First-principles data

DFT (r2SCAN) predicts that V_O near the interface of orthorhombic Hf0.5Zr0.5O2 with its (100) face on amorphous Al2O3 (1.3 Å into the amorphous Al2O3 from interface 1, total charge 0, reaction: the O vacancy + H2 → 2 H on its cations) (remark: one path at one site in one model; the H2 is bound to the site; the reactants have a lower arrangement; only H's modes are counted, with one too many at the saddle; not checked against measurements) has a zero-point correction to the forward barrier (with hydrogen) of -0.062 eV, a zero-point correction to the forward barrier (with deuterium) of -0.044 eV, a zero-point correction to the reverse barrier (with hydrogen) of 0.004 eV, a zero-point correction to the reverse barrier (with deuterium) of 0.003 eV, a zero-point correction to the reaction energy (with hydrogen) of -0.065 eV and a zero-point correction to the reaction energy (with deuterium) of -0.046 eV.